First-principles data

Formula & Space group & System & Functional & Remark & Result \\
\hline
hydroxylated m-HfO$_{2}$($\bar{1}$11) slab with 2.3 singly coordinated and 2.3 bridge-bonded OH groups per nm² of surface & - & surface Hf atom (bonded to 6 O, and to O of the adsorbate; 1.9 Å below the adsorbate-free surface's top heavy atom) beside intact adsorbed N2O, surface coverage 0.76 nm⁻² & r²SCAN on r²SCAN+rVV10 geometries & - & Bader charge on Hf in the ground state 2.64 e; QTAIM charge of Hf in the presence of the core hole, including the hole's charge 2.78 e \\
an O vacancy near the interface of Al2O3 on Al0.25Ga0.75N(0001) & - & 3.6 Å into the amorphous Al2O3 from interface 1, the Ga face, (0001), of Al0.25Ga0.75N against Al2O3, at a site bonded to 3 Al & HISS & one site in one model; a metastable level in HSE06; includes a wider rearrangement of the stack; not converged with the cell's size; the same calculation in HSE06 missed its lab check & thermodynamic charge-state transition energy (+1/0) from the valence band top of Al$_{0.25}$Ga$_{0.75}$N 3.71 eV \\
gaseous TiCpH3 & - & name: (cyclopentadienyl)trihydridotitanium & ωB97X-D3(BJ) & - & θ$_{max}$(H–Ti–H) 111 deg \\
gas-phase reaction BaCl2 → BaCl + Cl & - & - & PBE0-D3(BJ) & not checked against measurements & bond dissociation enthalpy, ΔH_298 480.3 kJ mol⁻¹; ΔS$_{rxn}$ at 298 K and 1 bar 108 J/(mol K) \\
C15 YNi$_{2}$ & - & r2SCAN-optimized geometry & LAK + Boltzmann transport with a constant mean free path & the same calculation in r2SCAN missed its lab check; the mean Hall coefficient's sign depends on the scattering that is assumed & low-field Hall coefficient R$_{0}$ at T = 295 K 1.84 ×10⁻¹⁰ m³/C \\
the aqueous cleavage of the Si-N bond of Si(OH)3-N(SiH3)2 (a cluster model of silicon nitride) by water & - & 3 further explicit waters, in pure water, associative path & r²SCAN-D4/SMD//B3LYP-D4 & this method missed its lab check & ΔG of the reactant complex vs. separated reactants (25 °C) 4.0 kJ mol⁻¹; Gibbs free energy of the first intermediate (adduct) relative to the separated reactants at 25 °C 85.4 kJ mol⁻¹; relative free energy of the second transition structure (H transfer) at 25 °C, with the sum of the isolated reactants set to zero 87.9 kJ mol⁻¹; ΔG(separated reactants → adduct Int2) at 25 °C 48.7 kJ mol⁻¹; free energy of the third transition state (Si-N bond breaking) with respect to the isolated reactants at 25 °C 50.3 kJ mol⁻¹; ΔG(separated reactants → product complex) at 25 °C -19.6 kJ mol⁻¹ \\
zincblende Ge$_{0.5}$Si$_{0.5}$ & - & N-on-Ge substitution (NGe) & hybrid DFT (HSE06) & a charge may not be stable; this method missed its lab check & most positive thermodynamically stable charge state 1 e \\
Cu–In pair (neutral atoms, isolated) & - & energy: CM frame, scattering: classical, potential: repulsive part, state: lowest found & scalar-relativistic PBE0 & not checked against measurements & momentum transfer cross-section σ$_{mt}$ at a collision energy of 100 eV 4.38 Å²; momentum transfer cross-section σ$_{mt}$ at a collision energy of 300 eV 2.79 Å²; momentum transfer cross-section σ$_{mt}$ at a collision energy of 1000 eV 1.50 Å²; momentum transfer cross-section σ$_{mt}$ at a collision energy of 3000 eV 0.803 Å² \\
NiAl & Pm-3m & (501) surface, unreconstructed, vicinal to Al-ended (100), lowest-energy edge termination in PBEsol at midway chemical potentials, whose least coordinated atom is Al with 8 neighbours, with 0.5 fewer Al atoms per period than the crystal and its terraces would have & RPBE on rescaled PBEsol geometries & not checked against measurements & surface energy σ (chemical potentials midway between the pure elements' limits) 1.8 J/m^2 \\
gaseous CHBr2 & - & name: dibromomethyl radical & r²SCAN-D4//ωB97X-D3(BJ) & - & IP_ad 8.12 eV \\
the gas-phase dissociative electron attachment e⁻ + CH2SiH3 → SiH3⁻ + CH2 & - & parent molecule: silylmethyl radical & CCSD(T)//ωB97X-D3(BJ) & not checked against measurements & thermodynamic energy threshold E$_{thr}$ at 0 K 2.76 eV \\
gaseous Al(CH3CH(CH2)CH3)2(CH3O) & - & 10 Pa partial pressure, N$_{2}$ buffer gas at 100 Pa & unimolecular rate theory on r²SCAN-D4//PBE0-D3(BJ) & the same calculation in ωB97M-V missed its lab check on main-group rates & log10 of the total first-order rate constant for one-step unimolecular decomposition, in s⁻¹, at 100 °C -6.5; log10 of the total first-order rate constant for one-step unimolecular decomposition, in s⁻¹, at 200 °C -2.4; log10 of the total first-order rate constant for one-step unimolecular decomposition, in s⁻¹, at 300 °C 0.3; log10 of the total first-order rate constant for one-step unimolecular decomposition, in s⁻¹, at 400 °C 2.3; T(k$_{tot}$ = 0.01 s⁻¹) for one-step unimolecular decomposition 210 °C \\
reaction Ti(C$_{2}$H$_{5}$)Br$_{3}$* → TiBr$_{3}$* + C$_{2}$H$_{5}$* on Al-terminated γ-TiAl(110) & - & - & harmonic transition-state theory on RPBE//rev-vdW-DF2 & may include the slab's own magnetism & base-10 logarithm of the per-site reverse rate constant in s⁻¹ at 300 °C and unit coverages 6.3 \\
gas-phase dissociative ionization e⁻ + Sn(O)Me2 → SnMe2⁺ + O + 2 e⁻ & - & - & CCSD(T)//ωB97X-D3(BJ) & not checked against measurements & thermodynamic energy threshold E$_{thr}$ at 0 K 11.49 eV \\
NiSi(010) slab with one P atom substituted at the Si site 3.3 Å below its Ni/Si-terminated surface & - & lattice constants ordered b < a < c & rev-vdW-DF2 & this method missed its lab check on pure metals & substitution energy E$_{sub}$ with PH$_{3}$ gas minus 3/2 H$_{2}$ as the P reservoir and solid Si as the Si reservoir -0.16 eV; E$_{segr}$ from a like site at 5.0 Å depth to this site (negative if exothermic) 0.02 eV \\
α-PbO$_{2}$ phase of TiO$_{2}$ with 2 gallium in place of titanium and 1 oxygen vacancy per 12 formula units & - & most favorable arrangement found, P1 symmetry, no external stress & r²SCAN+rVV10 & not checked against measurements; the α-PbO2-type cell's phonons weren't tested & smallest unit cell dimension 4.524 Å; intermediate lattice parameter 4.900 Å; largest of the lattice constants a, b and c 5.503 Å; volume per f.u. 30.50 Å^3; maximum displacement from an ideal lattice site 0.36 Å \\